## Ga2AlP2As (I-4m2)
GFN1-xTB (tight binding) results
lowest zone-center optical phonon frequency (negative if imaginary): 71.96 cm^-1

## tetragonal Cu₄ZrS₄ (No. 121), -0.8% biaxial strain in the (110) plane
DFT-r2SCAN results
lowest zone-center optical phonon frequency (negative if imaginary): 53.03 cm^-1
average high-frequency dielectric constant: 8.172
direction-averaged n(0): 2.859

## trigonal CaSn₂S₃ (No. 164)
PET-MAD-S 1.6 (machine-learned potential) results
lowest zone-center optical phonon frequency (negative if imaginary): 28.10 cm^-1

## trigonal TiW₃S₆Te₂ (No. 156)
r²SCAN+D3(BJ) results
lowest zone-center optical phonon frequency (negative if imaginary): 15.44 cm^-1